DFT results

harmonic transition-state theory on optB88-vdW//rev-vdW-DF2 gives the reaction H2* → 2 H* on Si-terminated tetragonal MoSi2(112) precovered with 12.1 Si per nm² (1.24 nm² cell) (remark: the same calculation in rev-vdW-DF2 missed its lab check on clean surfaces' barriers; the surface itself rearranges; the layer rearranges into a lower form than its reference) a log10 of the forward rate constant in s⁻¹ (200 °C) of 2.2, a log10 of the forward rate constant in s⁻¹ (300 °C) of 3.5, a log10 of the forward rate constant in s⁻¹ (400 °C) of 4.4, a log10 of the backward rate constant in s⁻¹ (300 °C, per site at unit coverages) of -2.9 and a log10 of the reaction probability per collision from the gas (300 °C) of -7.8.
ωB97M-V//ωB97X-D3(BJ) gives gaseous Mo(EtCp)(CO)(NO) (name: carbonyl(ethylcyclopentadienyl)(nitrosyl)molybdenum) a Mo 4d share of the extra electron's orbital in the relaxed anion of 59 %, a C 2p share of the extra electron's orbital in the relaxed anion of 23 %, a O 2p share of the extra electron's orbital in the relaxed anion of 14 % and a root-mean-square radius of the extra electron's orbital in the relaxed anion of 1.7 Å.